{"formula": "Y5Ir2Sb", "sg": "I4/mcm, tetragonal", "xc": "DFT-r2SCAN", "V_zz(Sb) [×10²¹ V/m²]": -1.64, "η_Q(Sb)": 0.00, "Sb quadrupolar coupling magnitude [MHz]": 21.6, "highest ν_NQR(Sb) [MHz]": 6.47}
{"formula": "Sc2Co5SnB2", "sg": "P4/mbm", "xc": "DFT-r2SCAN", "V_zz(Sc) [×10²¹ V/m²]": -1.89, "η_Q(Sc)": 0.01, "Sc quadrupolar coupling magnitude [MHz]": 10.1, "highest ν_NQR(Sc) [MHz]": 2.16, "V_zz(Sn) [×10²¹ V/m²]": 12.1, "η_Q(Sn)": 0.00}
{"formula": "YScO3", "sg": "P63/mmc", "xc": "DFT-r2SCAN", "V_zz(Y) [×10²¹ V/m²]": 12.5, "η_Q(Y)": 0.00, "V_zz(Sc) [×10²¹ V/m²]": -5.94, "η_Q(Sc)": 0.00, "Sc quadrupolar coupling magnitude [MHz]": 31.6, "highest ν_NQR(Sc) [MHz]": 6.77}
{"formula": "Ni3Cr2Sb(PO4)6", "sg": "R3, rhombohedral", "xc": "r²SCAN+U", "V_zz(Sb) [×10²¹ V/m²]": 0.30, "η_Q(Sb)": 0.00, "Sb quadrupolar coupling magnitude [MHz]": 3.94, "highest ν_NQR(Sb) [MHz]": 1.18}
{"formula": "CoAm2(SO4)2(TeO3)2", "sg": "P-1", "xc": "r²SCAN+U", "V_zz(Co) [×10²¹ V/m²]": 10.1, "η_Q(Co)": 0.45, "Co quadrupolar coupling magnitude [MHz]": 103, "highest ν_NQR(Co) [MHz]": 21.6, "V_zz(Te) [×10²¹ V/m²]": -48.0, "η_Q(Te)": 0.12}
{"formula": "Y3Ir2Ga", "sg": "P4/mmm, tetragonal", "xc": "DFT-r2SCAN", "V_zz(Ga) [×10²¹ V/m²]": 1.67, "η_Q(Ga)": 0.00, "Ga quadrupolar coupling magnitude [MHz]": 6.92, "highest ν_NQR(Ga) [MHz]": 3.46}
{"formula": "Mg3Pd3Zn2", "sg": "Immm, orthorhombic", "xc": "DFT-r2SCAN", "V_zz(Zn) [×10²¹ V/m²]": -2.40, "η_Q(Zn)": 0.16, "Zn quadrupolar coupling magnitude [MHz]": 7.09, "highest ν_NQR(Zn) [MHz]": 2.12}
{"formula": "CoNiZn2", "sg": "P4/mmm, tetragonal", "xc": "DFT-r2SCAN", "V_zz(Co) [×10²¹ V/m²]": -0.10, "η_Q(Co)": 0.00, "Co quadrupolar coupling magnitude [MHz]": 1.06, "highest ν_NQR(Co) [MHz]": 0.227, "V_zz(Ni) [×10²¹ V/m²]": 2.06, "η_Q(Ni)": 0.00}
{"formula": "Cs3LaSb2Te6", "sg": "C2/m, monoclinic", "xc": "r²SCAN+rVV10", "V_zz(La) [×10²¹ V/m²]": 4.37, "η_Q(La)": 0.14, "La quadrupolar coupling magnitude [MHz]": 21.8, "highest ν_NQR(La) [MHz]": 4.66, "V_zz(Sb) [×10²¹ V/m²]": -1.87, "η_Q(Sb)": 0.01}
{"formula": "Pt3B", "sg": "P6_322, hexagonal", "xc": "DFT-r2SCAN", "V_zz(B) [×10²¹ V/m²]": 0.04}
{"formula": "HfCu2Al5", "sg": "I4/mmm, tetragonal", "xc": "DFT-r2SCAN", "V_zz(Hf) [×10²¹ V/m²]": -1.35, "η_Q(Hf)": 0.00, "Hf quadrupolar coupling magnitude [MHz]": 110, "highest ν_NQR(Hf) [MHz]": 23.6, "V_zz(Cu) [×10²¹ V/m²]": 0.95, "η_Q(Cu)": 0.00}
{"formula": "NaBaIr", "sg": "R-3m", "xc": "DFT-r2SCAN", "V_zz(Na) [×10²¹ V/m²]": 0.23, "η_Q(Na)": 0.00, "Na quadrupolar coupling magnitude [MHz]": 0.578, "highest ν_NQR(Na) [MHz]": 0.289, "V_zz(Ba) [×10²¹ V/m²]": -7.00, "η_Q(Ba)": 0.00}
{"formula": "MnFe14Co", "sg": "Cmmm, orthorhombic", "xc": "DFT-r2SCAN", "V_zz(Mn) [×10²¹ V/m²]": 1.11, "η_Q(Mn)": 0.40, "Mn quadrupolar coupling magnitude [MHz]": 8.86, "highest ν_NQR(Mn) [MHz]": 2.58, "V_zz(Co) [×10²¹ V/m²]": 0.57, "η_Q(Co)": 0.82}
{"formula": "Ag5Zn5Ga2", "sg": "C2/m", "xc": "DFT-r2SCAN", "V_zz(Ga) [×10²¹ V/m²]": 1.17, "η_Q(Ga)": 0.89, "Ga quadrupolar coupling magnitude [MHz]": 4.85, "highest ν_NQR(Ga) [MHz]": 2.73}
{"formula": "K3AgTe4", "sg": "Immm", "xc": "r²SCAN+rVV10", "V_zz(Ag) [×10²¹ V/m²]": 10.3, "η_Q(Ag)": 0.25, "V_zz(Te) [×10²¹ V/m²]": 61.0, "η_Q(Te)": 0.72}
{"formula": "La2MnRhO6", "sg": "C2/m, monoclinic", "xc": "r²SCAN+U", "V_zz(La) [×10²¹ V/m²]": -11.7, "η_Q(La)": 0.95, "La quadrupolar coupling magnitude [MHz]": 58.1, "highest ν_NQR(La) [MHz]": 11.2, "V_zz(Mn) [×10²¹ V/m²]": -3.72, "η_Q(Mn)": 0.24}
{"formula": "SrCoAl2", "sg": "Cmcm, orthorhombic", "xc": "DFT-r2SCAN", "V_zz(Sr) [×10²¹ V/m²]": -7.97, "η_Q(Sr)": 0.81, "Sr quadrupolar coupling magnitude [MHz]": 58.8, "highest ν_NQR(Sr) [MHz]": 9.25, "V_zz(Co) [×10²¹ V/m²]": 3.69, "η_Q(Co)": 0.07}
{"formula": "Si(NH3)2F4·2NH3", "sg": "Cmce, orthorhombic", "xc": "r²SCAN+rVV10", "V_zz(Si) [×10²¹ V/m²]": -1.43, "η_Q(Si)": 0.01, "V_zz(F) [×10²¹ V/m²]": 11.5, "η_Q(F)": 0.11}
{"formula": "VNiRuGa", "sg": "I-4m2, tetragonal", "xc": "DFT-r2SCAN", "V_zz(Ga) [×10²¹ V/m²]": 1.73, "η_Q(Ga)": 0.00, "Ga quadrupolar coupling magnitude [MHz]": 7.14, "highest ν_NQR(Ga) [MHz]": 3.57}
{"formula": "NaFe2I2Br6", "sg": "P-1", "xc": "r²SCAN+U+rVV10", "V_zz(Na) [×10²¹ V/m²]": 0.152, "η_Q(Na)": 0.99, "Na quadrupolar coupling magnitude [MHz]": 0.383, "highest ν_NQR(Na) [MHz]": 0.220, "V_zz(Fe) [×10²¹ V/m²]": 3.62, "η_Q(Fe)": 0.13}
{"formula": "TiAu8Al2", "sg": "C2/m, monoclinic", "xc": "DFT-r2SCAN", "V_zz(Ti) [×10²¹ V/m²]": 2.93, "η_Q(Ti)": 0.23, "Ti quadrupolar coupling magnitude [MHz]": 17.5, "highest ν_NQR(Ti) [MHz]": 3.73, "V_zz(Al) [×10²¹ V/m²]": -1.99, "η_Q(Al)": 0.14}
{"formula": "Sn5(PO4)6", "sg": "R-3", "xc": "DFT-r2SCAN", "V_zz(P) [×10²¹ V/m²]": -1.21, "η_Q(P)": 0.95}
{"formula": "Cs2TeS4", "sg": "C2/m, monoclinic", "xc": "r²SCAN+rVV10", "V_zz(Cs) [×10²¹ V/m²]": -5.46, "η_Q(Cs)": 0.06, "Cs quadrupolar coupling magnitude [MHz]": 0.453, "highest ν_NQR(Cs) [MHz]": 0.097, "V_zz(Te) [×10²¹ V/m²]": -107, "η_Q(Te)": 0.06}
{"formula": "K3AsO3S", "sg": "R3c, rhombohedral", "xc": "DFT-r2SCAN", "V_zz(S) [×10²¹ V/m²]": 18.5, "η_Q(S)": 0.00, "S quadrupolar coupling magnitude [MHz]": 31.0, "highest ν_NQR(S) [MHz]": 15.5}
{"formula": "HfZrPd4In2", "sg": "P-6m2", "xc": "DFT-r2SCAN", "V_zz(Hf) [×10²¹ V/m²]": -17.6, "η_Q(Hf)": 0.00, "Hf quadrupolar coupling magnitude [MHz]": 1433, "highest ν_NQR(Hf) [MHz]": 307, "V_zz(Zr) [×10²¹ V/m²]": -7.03, "η_Q(Zr)": 0.00}
{"formula": "CsPbDyI6", "sg": "P312, trigonal", "xc": "r²SCAN+rVV10", "V_zz(Cs) [×10²¹ V/m²]": -0.38, "η_Q(Cs)": 0.00, "Cs quadrupolar coupling magnitude [MHz]": 0.031, "highest ν_NQR(Cs) [MHz]": 0.007, "V_zz(Pb) [×10²¹ V/m²]": -1.02, "η_Q(Pb)": 0.00}
{"formula": "CuAu4Al3", "sg": "I4/mmm", "xc": "DFT-r2SCAN", "V_zz(Cu) [×10²¹ V/m²]": -0.09, "η_Q(Cu)": 0.00, "Cu quadrupolar coupling magnitude [MHz]": 0.504, "highest ν_NQR(Cu) [MHz]": 0.252}
{"formula": "YMnInTe3", "sg": "Pnma, orthorhombic", "xc": "r²SCAN+rVV10", "V_zz(In) [×10²¹ V/m²]": -1.58, "η_Q(In)": 0.17, "In quadrupolar coupling magnitude [MHz]": 29.6, "highest ν_NQR(In) [MHz]": 4.92}
{"formula": "SrCuInSe3", "sg": "P2_1/m, monoclinic", "xc": "r²SCAN+rVV10", "V_zz(Sr) [×10²¹ V/m²]": 1.78, "η_Q(Sr)": 0.38, "Sr quadrupolar coupling magnitude [MHz]": 13.1, "highest ν_NQR(Sr) [MHz]": 2.16, "V_zz(Cu) [×10²¹ V/m²]": 1.27, "η_Q(Cu)": 0.94}
{"formula": "Rb2LiAg3F12", "sg": "R-3", "xc": "DFT-r2SCAN", "V_zz(Rb) [×10²¹ V/m²]": 2.51, "η_Q(Rb)": 0.00, "Rb quadrupolar coupling magnitude [MHz]": 8.10, "highest ν_NQR(Rb) [MHz]": 4.05, "V_zz(Li) [×10²¹ V/m²]": -0.025, "η_Q(Li)": 0.00}
{"formula": "PaO(PO4)", "sg": "C2/c, monoclinic", "xc": "DFT-r2SCAN", "V_zz(Pa) [×10²¹ V/m²]": 29.1, "η_Q(Pa)": 0.85, "V_zz(P) [×10²¹ V/m²]": 0.77, "η_Q(P)": 0.92}
{"formula": "AgGa3Al", "sg": "Pmma, orthorhombic", "xc": "DFT-r2SCAN", "V_zz(Ag) [×10²¹ V/m²]": 6.15, "η_Q(Ag)": 0.31, "V_zz(Al) [×10²¹ V/m²]": 1.84, "η_Q(Al)": 0.43, "Al quadrupolar coupling magnitude [MHz]": 6.54, "highest ν_NQR(Al) [MHz]": 1.90}